{"compound": "SmHgW₂O₈", "space_group": "P2₁/c, monoclinic", "method": "r2SCAN+rVV10", "shear modulus [GPa]": 26, "Young's modulus [GPa]": 63}
{"compound": "tantalum diarsenide", "space_group": "C2/m, monoclinic", "method": "r2SCAN+rVV10", "shear modulus [GPa]": 108, "Young's modulus [GPa]": 261}
{"compound": "MgMo2O4", "space_group": "Fd-3m", "method": "r2SCAN+U", "shear modulus [GPa]": 43, "Young's modulus [GPa]": 118}
{"compound": "Cs12Cu5V6O24", "space_group": "C2/m", "method": "r2SCAN+U", "shear modulus [GPa]": 6, "Young's modulus [GPa]": 16}
{"compound": "K₃Ta₃O₆(BO₃)₂", "space_group": "P6̄2m, hexagonal", "method": "DFT-r2SCAN", "shear modulus [GPa]": 65, "Young's modulus [GPa]": 172}
{"compound": "InSbTe₄", "space_group": "C2/m, monoclinic", "method": "r2SCAN+rVV10", "shear modulus [GPa]": 14, "Young's modulus [GPa]": 38}
{"compound": "Fe2CoNi", "space_group": "Fm-3m", "method": "DFT-r2SCAN", "shear modulus [GPa]": 48, "Young's modulus [GPa]": 134}
{"compound": "L10 MnIr", "method": "DFT-r2SCAN", "shear modulus [GPa]": 151, "Young's modulus [GPa]": 369}
{"compound": "Li₄Ag₂BiSb", "space_group": "P4̄m2, tetragonal", "method": "r2SCAN+rVV10", "shear modulus [GPa]": 22, "Young's modulus [GPa]": 57}
{"compound": "Ge₂TeI₂", "space_group": "R3̄m, rhombohedral", "method": "r2SCAN+rVV10", "shear modulus [GPa]": 15, "Young's modulus [GPa]": 37}
{"compound": "Ga₂Ti₃V₂O₁₂", "space_group": "C2/m, monoclinic", "method": "r2SCAN+U", "shear modulus [GPa]": 46, "Young's modulus [GPa]": 121}
{"compound": "Th3P4-type Th₃Sb₄", "method": "DFT-r2SCAN", "shear modulus [GPa]": 45, "Young's modulus [GPa]": 113}
{"compound": "Ti5ON4", "space_group": "C2/m", "method": "DFT-r2SCAN", "shear modulus [GPa]": 173, "Young's modulus [GPa]": 429}
{"compound": "WNiB₂", "space_group": "Pnma, orthorhombic", "method": "DFT-r2SCAN", "shear modulus [GPa]": 169, "Young's modulus [GPa]": 432}
{"compound": "KLiC₂", "space_group": "Pnma, orthorhombic", "method": "r2SCAN+rVV10", "shear modulus [GPa]": 12, "Young's modulus [GPa]": 32}
{"compound": "CaPb₄Se₅", "space_group": "I4/m, tetragonal", "method": "r2SCAN+rVV10", "shear modulus [GPa]": 30, "Young's modulus [GPa]": 76}
{"compound": "defect chalcopyrite zinc gallium selenide", "method": "r2SCAN+rVV10", "shear modulus [GPa]": 29, "Young's modulus [GPa]": 72}
{"compound": "Pd₁₆Se₇", "space_group": "I4̄3m, cubic", "method": "DFT-r2SCAN", "shear modulus [GPa]": 28, "Young's modulus [GPa]": 79}
{"compound": "OsTeSe", "space_group": "P213", "method": "r2SCAN+rVV10", "shear modulus [GPa]": 106, "Young's modulus [GPa]": 260}
{"compound": "CaTm₃HO₂F₆", "space_group": "P2₁/m, monoclinic", "method": "DFT-r2SCAN", "shear modulus [GPa]": 43.9, "Young's modulus [GPa]": 115}
{"compound": "Be₂GeO₄", "space_group": "P2₁/c, monoclinic", "method": "DFT-r2SCAN", "shear modulus [GPa]": 77, "Young's modulus [GPa]": 191}
{"compound": "CoAl₂", "space_group": "Fm3̄m, cubic", "method": "DFT-PBEsol", "shear modulus [GPa]": 52, "Young's modulus [GPa]": 138}
{"compound": "AlCrZr₁₂N₁₆", "space_group": "P4/mmm, tetragonal", "method": "DFT-PBEsol", "shear modulus [GPa]": 166, "Young's modulus [GPa]": 408}
{"compound": "LiYGe2Se4", "space_group": "Cm", "method": "DFT-r2SCAN", "shear modulus [GPa]": 26, "Young's modulus [GPa]": 64}
{"compound": "La₂GaSbO₇", "space_group": "Imma, orthorhombic", "method": "DFT-r2SCAN", "shear modulus [GPa]": 80, "Young's modulus [GPa]": 208}
{"compound": "Na6Cu3Ti2GeO12", "space_group": "P-1", "method": "r2SCAN+U", "shear modulus [GPa]": 64, "Young's modulus [GPa]": 161}
{"compound": "LiY₂MgSn₂Bi₂", "space_group": "P4̄m2, tetragonal", "method": "DFT-r2SCAN", "shear modulus [GPa]": 38, "Young's modulus [GPa]": 92}
{"compound": "Ga₂Cr₃O₁₂", "space_group": "R3̄, rhombohedral", "method": "DFT-r2SCAN", "shear modulus [GPa]": 27, "Young's modulus [GPa]": 64}
{"compound": "CaPr3Zn2", "space_group": "P4/mmm", "method": "DFT-r2SCAN", "shear modulus [GPa]": 23, "Young's modulus [GPa]": 57}
{"compound": "Cs2Te", "space_group": "Pnma", "method": "r2SCAN+rVV10", "shear modulus [GPa]": 5, "Young's modulus [GPa]": 12}
{"compound": "CaAl₂C₂", "space_group": "P3̄m1, trigonal", "method": "DFT-r2SCAN", "shear modulus [GPa]": 117, "Young's modulus [GPa]": 271}
{"compound": "Sc₃N₂S", "space_group": "P6₃/mmc, hexagonal", "method": "DFT-r2SCAN", "shear modulus [GPa]": 124, "Young's modulus [GPa]": 298}